First-principles data

LiErSe2 [R-3m], +2.4% (0001) biaxial strain, out-of-plane dimension fixed by PBE+U -> maximum atom-resolved spin moment 2.988 μ_B